B2GP-PLYP-D3(BJ)//ωB97X-D3(BJ) predicts that the gas-phase dissociative electron attachment e⁻ + GeMe2(OMe) → GeMe(OMe)⁻ + CH3 (remark: not checked against measurements) has a thermodynamic threshold energy at 0 K of 1.17 eV.
r²SCAN-D4//ωB97X-D3(BJ) predicts that the reaction SiCl$_2$Br$_2$(g) + e⁻ → SiCl$_2$Br⁻(g) + Br(g) (remark: not checked against measurements) has a thermodynamic threshold energy at 0 K of 0.99 eV.
CCSD(T)//ωB97X-D3(BJ) gives the gas-phase dissociative ionization e⁻ + Ga(tBu) → Ga + tBu⁺ + 2 e⁻ (remark: not checked against measurements) a thermodynamic threshold energy at 0 K of 9.03 eV.
CCSD(T)//ωB97X-D3(BJ) predicts that the gas-phase dissociative electron attachment e⁻ + Se(OH)(OEt) → Se(OEt)⁻ + OH (remark: not checked against measurements) has a thermodynamic threshold energy at 0 K of 1.03 eV.
CCSD(T)//ωB97X-D3(BJ) gives electron-impact cracking of IrH(CO)$_2$ gas to Ir(CO)$_2$⁺ + H + 2e⁻ (remark: not checked against measurements; a ground state's spin is unsure) a thermodynamic threshold energy at 0 K of 11.28 eV.
r²SCAN-D4//ωB97X-D3(BJ) predicts that the gas-phase ion-pair formation e⁻ + Ni(CO)3(SMe2) → Ni(CO)2(SMe2)⁻ + CO⁺ + e⁻ (remark: not checked against measurements; the double hybrid and the other functionals disagree) has a thermodynamic threshold energy at 0 K of 14.70 eV.
PBE0-D3(BJ)//ωB97X-D3(BJ) predicts that gas-phase SiH$_3$⁺ formation via e⁻ + Nb(SiH$_3$)Cl$_4$ → NbCl$_4$ + SiH$_3$⁺ + 2e⁻ (remark: not checked against measurements) has a thermodynamic threshold energy at 0 K of 9.61 eV.
r²SCAN-D4//ωB97X-D3(BJ) gives the gas-phase dissociative electron attachment e⁻ + MeCpH → C6H7 (SMILES [CH2]C1=CC=CC1) + H⁻ (parent molecule: 1-methylcyclopentadiene) (remark: not checked against measurements) a thermodynamic threshold energy at 0 K of 2.49 eV.
PBE0-D3(BJ)//ωB97X-D3(BJ) gives the gas-phase dissociative ionization e⁻ + AlH → Al⁺ + H + 2 e⁻ (remark: not checked against measurements) a thermodynamic threshold energy at 0 K of 8.97 eV.
PBE0-D3(BJ)//ωB97X-D3(BJ) predicts that the dissociative attachment process e + ZrClI → I⁻ + ZrCl in the gas phase (remark: not checked against measurements; a ground state's spin is unsure) has a thermodynamic threshold energy at 0 K of 0.88 eV.
ωB97M-V//ωB97X-D3(BJ) gives the dissociative attachment process e + BH$_2$(NH$_3$) → H⁻ + BH(NH$_3$) in the gas phase (remark: not checked against measurements; a ground state's spin is unsure) a thermodynamic threshold energy at 0 K of 3.32 eV.
B2GP-PLYP-D3(BJ)//ωB97X-D3(BJ) predicts that the gas-phase dissociative ionization e⁻ + Ni(acac) → Ni⁺ + acac + 2 e⁻ (acac: acetylacetonato) (remark: not checked against measurements) has a thermodynamic threshold energy at 0 K of 11.82 eV.
PBE0-D3(BJ)//ωB97X-D3(BJ) predicts that the gas-phase dissociative electron attachment e⁻ + Mo(NMe2) → Mo + NMe2⁻ (remark: not checked against measurements) has a thermodynamic threshold energy at 0 K of 1.71 eV.
PBE0-D3(BJ)//ωB97X-D3(BJ) gives the gas-phase dissociative electron attachment e⁻ + tmeda → CH3NCH2CH2N(CH3)2⁻ + CH3 (parent molecule: tetramethylethylenediamine) (remark: not checked against measurements) a thermodynamic threshold energy at 0 K of 2.50 eV.
PBE0-D3(BJ)//ωB97X-D3(BJ) predicts that the gas-phase dissociative ionization e⁻ + TiF4(NHMe2) → TiF4 + HNMe2⁺ + 2 e⁻ (remark: not checked against measurements) has a thermodynamic threshold energy at 0 K of 8.95 eV.
CCSD(T)//ωB97X-D3(BJ) predicts that the gas-phase dissociative ionization e⁻ + GaMe2(NH2) → GaMe2 + NH2⁺ + 2 e⁻ (remark: not checked against measurements) has a thermodynamic threshold energy at 0 K of 15.19 eV.